{"compound": "SnSSe (Se-Sn-S from the bottom) on ZrS2 bilayer in AbC CbA stacking", "system": "stacking listed bottom to top, anions in uppercase, layers strained to a common in-plane lattice constant", "method": "optB86b-vdW", "remark": "not checked against measurements; sensitive to the choice of valence shells", "relative energy ΔE (reference: AbC AcB stacking) [meV per unit cell]": 73.57, "vertical distance between the nearest atomic planes of adjacent layers [angstrom]": 3.563}
{"compound": "a bilayer of PtSSe (Se-Pt-S from the bottom) on PtSSe (S-Pt-Se from the bottom) in AbC CbA stacking", "system": "sites lettered from the bottom, anions in capitals", "method": "rev-vdW-DF2", "remark": "not checked against measurements; sensitive to the choice of valence shells", "relative energy ΔE (reference: AbC AcB stacking) [meV per unit cell]": 102.66, "vertical distance between the nearest atomic planes of adjacent layers [angstrom]": 3.792}
{"compound": "ZnBr2/ZrS2 bilayer with CdI2-type ZnBr2 over ZrS2, antiparallel, in AbC BaC stacking", "system": "stacking listed bottom to top, anions in uppercase, layers strained to a common in-plane lattice constant", "method": "rev-vdW-DF2", "remark": "not checked against measurements; sensitive to the choice of valence shells", "relative energy ΔE (reference: AbC AcB stacking) [meV per unit cell]": 11.16, "vertical distance between the nearest atomic planes of adjacent layers [angstrom]": 3.160}
{"compound": "a bilayer of ZrSSe (S-Zr-Se from the bottom) in AbC CbA stacking", "system": "sites lettered from the bottom, anions in capitals", "method": "rev-vdW-DF2", "remark": "not checked against measurements; sensitive to the choice of valence shells", "relative energy ΔE (reference: AbC AcB stacking) [meV per unit cell]": 61.18, "vertical distance between the nearest atomic planes of adjacent layers [angstrom]": 3.517}
{"compound": "ZrSSe-over-SnSe2 heterostructure (Se-Zr-S upward) with a top-layer displacement of 5/12 along the long cell diagonal relative to AbC CbA stacking", "system": "heterostructure strained to a common lattice, labels start at the bottom plane, capital letters mark anions, AbC AcB stacking sits at 1/3", "method": "r2SCAN+rVV10", "remark": "not checked against measurements", "relative energy ΔE (reference: AbC AcB stacking) [meV per unit cell]": 5.90, "vertical distance between the nearest atomic planes of adjacent layers [angstrom]": 3.241, "change in electrostatic potential from the bottom vacuum to the top vacuum [mV]": 89.8}
{"compound": "ZrSSe/ZrSe2 heterobilayer (ZrSSe on top, ordered Se-Zr-S from the bottom) at the midpoint between the AbC AcB and AbC BaC stackings", "system": "stacking listed bottom to top, anions in uppercase, layers strained to a common in-plane lattice constant", "method": "LDA", "remark": "not checked against measurements; rough, as the gap is nearly or fully closed", "relative energy ΔE (reference: AbC AcB stacking) [meV per unit cell]": 14.87, "vertical distance between the nearest atomic planes of adjacent layers [angstrom]": 3.007, "change in electrostatic potential from the bottom vacuum to the top vacuum [mV]": 72.6}